Simulation summary

According to PBE, Hf substituting for La (site 1 of 3) in Cs3La3Si2I4 (Cc) (1 in 6) has a substitution energy of 2.29 eV.

At the revPBE level, the (11$\bar{2}$0) delafossite CuInO$_{2}$ surface (t$_{film}$ = 5.0 Å) (remark: doubtful: it includes the strain energy of another functional's geometry) shows a surface energy of 0.86 J/m2.